Simulation summary

MgO (10-10) surface (P63mc), film thickness 11.3 Å
functional: hybrid DFT (HSE06)
average nearest-neighbor distance: 1.917 Å
film thickness (nucleus to nucleus): 10.18 Å
min. internuclear distance: 1.830 Å

Mo2W2Ta3 (Fmmm)
functional: DFT (r2SCAN)
unit cell dimension a: 3.202 Å
lattice parameter b: 4.608 Å
c lattice constant: 31.51 Å
ρ: 15.75 g/cm^3
average nearest-neighbor distance: 2.722 Å
mean interatomic distance between tantalum and its 8 nearest neighbouring atoms: 2.806 Å